First-principles data

- rock-salt InAs (space group Fm-3m): DFT (r2SCAN) density of states within about 0.4 eV of the Fermi level 0.494 states/eV per atom